trigonal vanadium molybdenum carbide VMoC (space group P3m1, No. 156), point defect As<sub>i</sub>; r2SCAN meta-GGA; volume occupied by a single inserted As atom 20.4 Å^3; Δμ<sub>tot</sub> of the cell upon incorporation of a single As atom 0.00 μ_B